{"compound": "gas-phase ion-pair formation e⁻ + GeMe2(SiH3) → GeMe(SiH3)⁺ + CH3⁻ + e⁻", "method": "PBE0-D3(BJ)//ωB97X-D3(BJ)", "remark": "not checked against measurements", "thermochemical threshold energy at 0 K [eV]": 9.99}
{"compound": "electron-impact polar dissociation of AsBr gas to Br⁻ + As⁺", "method": "CCSD(T)//ωB97X-D3(BJ)", "remark": "not checked against measurements; an atom's spin-orbit lowering may be too small", "thermochemical threshold energy at 0 K [eV]": 8.99}